First-principles data

A Zn atom (bonded to 4 O; 3.60 Å from the defect) at an O vacancy (charge +2; the missing O was bonded to 3 In and 1 Ga; nearest metals Ga at 2.1 Å, In at 2.4 Å, In at 2.4 Å, In at 2.6 Å and In at 3.1 Å) in amorphous InGaZnO4 of low density (5.53 g/cm³) was studied in LAK on r2SCAN geometries (remark: such values missed their lab check; a learned potential made the glass), where its quadrupole coupling C_Q of ⁶⁷Zn equals 13.8 MHz.